{"compound": "TiSiP₂", "space_group": "Pm, No. 6", "method": "RPA@r2SCAN", "remark": "doubtful: it includes the strain energy of another functional's geometry", "formation energy [eV/atom]": -0.6}
{"compound": "ZnN", "space_group": "F4̄3m, No. 216", "method": "LDA", "formation energy [eV/atom]": 0.3}
{"compound": "Sr₃NF₃", "space_group": "Pm3̄m, No. 221", "method": "optPBE-vdW", "formation energy [eV/atom]": -2.9}
{"compound": "TiWSi", "space_group": "I4mm, No. 107", "method": "r2SCAN", "formation energy [eV/atom]": -0.3}